DFT results

DFT-HSE06 run on Fr1 Mo2 O6 (space group Fd-3m) finished: calculated bandgap = 0.00 eV
DFT-HSE06 run on H8 Pu2 Sr1 (space group C2/m) finished: calculated bandgap = 2.51 eV
DFT-HSE06 run on KScW2O8 (space group C2/c) finished: calculated bandgap = 4.70 eV
DFT-r2SCAN run on FeNi2Cu (space group R-3m) finished: calculated bandgap = 0.00 eV
DFT-HSE06 run on Cs1 K1 O3 Si1 (space group P-1) finished: calculated bandgap = 5.63 eV
DFT-HSE06 run on PbGdF5 (space group C2/c) finished: calculated bandgap = 6.53 eV
DFT-HSE06 run on Au1 F8 Tl2 (space group C2/m) finished: calculated bandgap = 1.29 eV
DFT-HSE06 run on H1 Te1 Y1 (space group P-6m2) finished: calculated bandgap = 2.25 eV
DFT-HSE06 run on Ba2S (space group P4/nmm) finished: calculated bandgap = 0.00 eV
DFT-HSE06 run on Sc1 Te1 Y1 (space group P4/nmm) finished: calculated bandgap = 0.00 eV
DFT-r2SCAN run on NaPr2(SO4)2F3 (space group C2/c) (remark: 4f levels left out) finished: calculated bandgap = 6.95 eV
DFT-r2SCAN run on Ag1 Pd1 Rh1 Sn1 (space group F-43m) finished: calculated bandgap = 0.00 eV
DFT-HSE06 run on B2 Br4 Cl2 (space group Pm) finished: calculated bandgap = 4.85 eV
DFT-r2SCAN run on Au2 Ba6 Ir1 (space group Pnnm) finished: calculated bandgap = 0.00 eV
DFT-HSE06 run on Br2 Cr1 F1 Tl1 (space group P4/mmm) finished: calculated bandgap = 1.10 eV
DFT-HSE06 run on Ba1 Ce2 O4 (space group Pnma) finished: calculated bandgap = 1.99 eV
r2SCAN+U+rVV10 run on Cs2VBr5Cl (space group Fmm2) finished: calculated bandgap = 0.73 eV
DFT-HSE06 run on K2B2S5 (space group Pnma) finished: calculated bandgap = 3.89 eV
DFT-r2SCAN run on Ba2MgPt4Ge3 (space group P-4m2) finished: calculated bandgap = 0.00 eV
DFT-HSE06 run on F5 Li2 Tl1 (space group Cmcm) finished: calculated bandgap = 4.84 eV
DFT-HSE06 run on Na2 S4 W1 (space group I-42m) finished: calculated bandgap = 2.05 eV
r2SCAN+U run on Li1 Mo1 O11 P2 W1 (space group Cm) finished: calculated bandgap = 2.44 eV
DFT-HSE06 run on Ce1 N4 Pu2 (space group Fd-3m) finished: calculated bandgap = 1.04 eV
DFT-r2SCAN run on IrBe5 (space group F-43m) finished: calculated bandgap = 0.00 eV [experiment: IrBe5 (phase not stated): band gap 0 eV (a metal, no gap)]